Computed values

GGA-PBEsol run on MgCd4S2Se3 (space group R3m, No. 160), -1.5% uniaxial strain along [0001] (remark: doubtful) finished: ⟨ε∞⟩ = 6.697, long-wavelength index of refraction (isotropic average) = 2.588
r²SCAN run on Zr2MoAu (space group Fm-3m, No. 225), +3% biaxial strain in the (001) plane finished: calculated density = 10.08 g/cc, average distance from each atom to its closest neighbor = 2.943 angstrom, minimum distance from Au to its nearest neighbors = 2.943 angstrom, longest Au–X distance (X = first-shell neighbor) = 2.943 angstrom, lattice strain perpendicular to the (001) planes = -3.214 %
HSE run on ScPdP (space group P-62m) finished: E_form = -1.44 eV/atom
HSE run on B5Bi2As2Sb (space group R3m, No. 160), +1% biaxial strain in the (0001) plane finished: computed minimum vertical band gap = 0.958 eV
HSE run on Pd2NiSn (space group Fm-3m), on the lattice of Pd2AgSn finished: total magnetic moment per atom = 0.25 μ_B/atom
r2SCAN+SOC run on L12 Ni3Co (space group Pm-3m, No. 221), +1.6% biaxial strain in the (001) plane (remark: doubtful: the cells may be in different spin or electronic states, so their differences needn't come from the stated change) finished: total magnetic moment per atom = 1.03 μ_B/atom; vs experiment: unstrained Co0.25Ni0.75 (alloy, Fm-3m): saturation moment per atom = 0.89 μB
LAK run on Ti5TaIr2 (space group P-4m2, No. 115) finished: D(E) averaged from about 0.2 eV below to about 0.2 eV above EF = 1.020 states/eV per atom
HSE12 run on LuCdPO (space group R-3m, No. 166), on the lattice of LuZnPO finished: computed minimum vertical band gap = 1.544 eV
GGA-PBEsol run on KI2 (space group P-1, No. 2) finished: total (electronic + ionic) dielectric constant = 11.3
QSGW run on GaAlS2Se (space group Cm, No. 8) finished: computed band gap Eg = 3.93 eV
HSE06+BSE run on AgAlSiSe4 (space group I-4, No. 82), -1% uniaxial strain along [001] finished: refractive index n at 589 nm with electron-hole interaction = 2.834
SCAN run on ScAs3Te6 (space group R3m, No. 160) (remark: doubtful: it includes the strain energy of another functional's geometry) finished: E_form = -0.32 eV/atom
GGA-PBEsol run on SrZnF5 (space group C2/c, No. 15) finished: bulk modulus B = 62 GPa
SevenNet-0 (machine-learned potential) run on CaScCu2Al2 (space group P-3m1, No. 164) finished: bulk modulus B = 60 GPa
r²SCAN run on BeZn4SeTe4 (space group Imm2, No. 44) finished: cell length a = 4.191 angstrom, b lattice parameter = 21.09 angstrom, lattice parameter c = 5.906 angstrom, calculated density = 5.471 g/cc, average distance from each atom to its closest neighbor = 2.512 angstrom, minimum distance from Te to its nearest neighbors = 2.453 angstrom
HSE run on La5NaS8 (space group I-4) finished: computed minimum vertical band gap = 2.869 eV